With MACE-MPA-0 (machine-learned potential), we obtain for Ti2Pd2AlSb (I-42d) an atomic volume of 18.9 Å³/atom.

Calculations on the (1 0 0) surface plane of Nb6MoRu (I4/mmm, no. 139) (6.8 Å thick layer) with DFT-PBEsol (remark: doubtful) yield an electronic DOS in a window of about ±0.2 eV centered on the Fermi energy of 1.036 states/eV per atom.

Calculations on Zn3Cd5Hg2Se2Te8 (Pm, no. 6) with DFT-PBEsol yield an average bond length from Cd to its 4 closest atoms of 2.755 Å and an average bond length from Zn to its 4 closest atoms of 2.625 Å.

With DFT-r2SCAN, we obtain for Mg8Ga (I4/mmm, no. 139) a length of lattice vector a of 9.396 Å and a c lattice constant of 4.390 Å.

With HSEsol, we obtain for lead incorporated on the germanium sublattice (next to 5 Ni and 4 Pt) in PtNi3Ge2 (P4mm, no. 99) (1 in every 8 substituted) an electronic DOS in a window of about ±0.4 eV centered on the Fermi energy of 0.209 states/eV per atom.

With BLYP, we obtain for tungsten incorporated on the silicon sublattice in ilmenite-type zinc metasilicate (R-3, no. 148) (1 in every 8 substituted) (remark: doubtful: it includes the strain energy of another functional's geometry) a substitution energy of 3.89 eV.

Calculations on NiFe2Se4 (C2/m, no. 12) with DFT-PBEsol yield a formation enthalpy of -0.32 eV per atom.

With DFT-PBEsol, we obtain for the (0 1 0) surface plane of ErSeO3Cl (Pnma, no. 62) (3.5 Å thick layer) a mean nearest-neighbor separation of 1.959 Å, a slab thickness d between the centres of the outermost atoms of 2.545 Å and a minimum distance between any two atoms of 1.712 Å.

With MS1, we obtain for the (11-20) surface plane of NaAg2TlSe2 (P-3m1, no. 164) (6.7 Å thick layer) (remark: doubtful: it includes the strain energy of another functional's geometry) a surface formation energy of 0.36 J/m2.

With DFT-PBEsol, we obtain for the (1 1 0) surface plane of Hf4TiN5 (I4/m, no. 87) (14.9 Å thick layer) an electronic DOS in a window of about ±0.2 eV centered on the Fermi energy of 0.416 states/eV per atom.

With DFT-HSE06, we obtain for Sn2SbSe4 (Fdd2, no. 43) (remark: doubtful: it includes the strain energy of another functional's geometry) a formation enthalpy of -0.28 eV per atom.

Calculations on La2Au2Ga (P4/mbm, no. 127) with TASK yield an electronic DOS in a window of about ±0.2 eV centered on the Fermi energy of 0.632 states/eV per atom.